Calculated properties

According to r2SCAN meta-GGA, KNOF2 (Pnma) has a phonon cut-off frequency ν_max of 2066 cm^-1, a maximum ωLO(Γ) of 2066 cm^-1, a mean phonon frequency of 327 cm^-1, a Debye temperature θD from the average phonon frequency of 628 K, a width of the largest phonon bandgap of 1500 cm^-1 and a zero-point energy of 60.9 meV atom⁻¹.

At the r²SCAN+rVV10 level, SiTe (Cmc21) shows a phonon cut-off frequency ν_max of 510 cm^-1, a maximum ωLO(Γ) of 510 cm^-1, a mean phonon frequency of 209 cm^-1, a Debye temperature θD from the average phonon frequency of 400 K, a width of the largest phonon bandgap of 41 cm^-1 and a zero-point energy of 38.8 meV atom⁻¹.

At the r2SCAN meta-GGA level, Tb3Si2S8I (C2/c, monoclinic) shows a phonon cut-off frequency ν_max of 584 cm^-1, a maximum ωLO(Γ) of 584 cm^-1, a mean phonon frequency of 228 cm^-1, a Debye temperature θD from the average phonon frequency of 437 K, a width of the largest phonon bandgap of 104 cm^-1 and a zero-point energy of 42.3 meV atom⁻¹.

According to r2SCAN meta-GGA, Zr2HfBa3O9 (P-3m1, trigonal) has a phonon cut-off frequency ν_max of 805 cm^-1, a mean phonon frequency of 280 cm^-1, a Debye temperature θD from the average phonon frequency of 537 K, a width of the largest phonon bandgap of 131 cm^-1, a zero-point energy of 52.0 meV atom⁻¹ and a specific isochoric heat capacity cv at T = 298 K of 0.341 kJ/(kg K).

At the r2SCAN meta-GGA level, AgSiF6 (P-1) shows a phonon cut-off frequency ν_max of 880 cm^-1, a maximum ωLO(Γ) of 880 cm^-1, a mean phonon frequency of 350 cm^-1, a Debye temperature θD from the average phonon frequency of 671 K, a width of the largest phonon bandgap of 49 cm^-1 and a zero-point energy of 65.0 meV atom⁻¹.

At the r2SCAN meta-GGA level, tetragonal triiron boride (I-4, tetragonal) shows a phonon cut-off frequency ν_max of 552 cm^-1, a mean phonon frequency of 286 cm^-1, a Debye temperature θD from the average phonon frequency of 548 K, a width of the largest phonon bandgap of 75 cm^-1, a zero-point energy of 53.2 meV atom⁻¹ and a specific isochoric heat capacity cv at T = 298 K of 0.470 kJ/(kg K).

At the r2SCAN meta-GGA level, Y2Cr2C3 (C2/m) shows a phonon cut-off frequency ν_max of 703 cm^-1, a mean phonon frequency of 343 cm^-1, a Debye temperature θD from the average phonon frequency of 657 K, a width of the largest phonon bandgap of 33 cm^-1, a zero-point energy of 63.7 meV atom⁻¹ and a specific isochoric heat capacity cv at T = 298 K of 0.428 kJ/(kg K).

At the r2SCAN meta-GGA level, Ga4Co3 (R-3m, rhombohedral) shows a phonon cut-off frequency ν_max of 292 cm^-1, a mean phonon frequency of 184 cm^-1, a Debye temperature θD from the average phonon frequency of 353 K, a width of the largest phonon bandgap of 0 cm^-1, a zero-point energy of 34.2 meV atom⁻¹ and a specific isochoric heat capacity cv at T = 298 K of 0.357 kJ/(kg K).

At the r²SCAN+U+rVV10 level, CdI2-type manganese diiodide shows a phonon cut-off frequency ν_max of 201 cm^-1, a maximum ωLO(Γ) of 199 cm^-1, a mean phonon frequency of 97 cm^-1, a Debye temperature θD from the average phonon frequency of 186 K, a width of the largest phonon bandgap of 6 cm^-1 and a zero-point energy of 18.0 meV atom⁻¹.

According to r²SCAN+U, double perovskite lanthanum cobalt manganese oxide (P2_1/c, monoclinic) has a phonon cut-off frequency ν_max of 658 cm^-1, a mean phonon frequency of 318 cm^-1, a Debye temperature θD from the average phonon frequency of 611 K, a width of the largest phonon bandgap of 17 cm^-1, a zero-point energy of 59.2 meV atom⁻¹ and a specific isochoric heat capacity cv at T = 298 K of 0.411 kJ/(kg K).

At the r²SCAN+U level, brownmillerite GaMnCa2O5 (Pnma, orthorhombic) (remark: may be too low, without LO-TO splitting) shows a phonon cut-off frequency ν_max of 705 cm^-1.

According to r²SCAN+rVV10, BaCaMgAs2 (Cmc21) has a phonon cut-off frequency ν_max of 315 cm^-1, a maximum ωLO(Γ) of 310 cm^-1, a mean phonon frequency of 153 cm^-1, a Debye temperature θD from the average phonon frequency of 294 K, a width of the largest phonon bandgap of 0 cm^-1 and a zero-point energy of 28.5 meV atom⁻¹.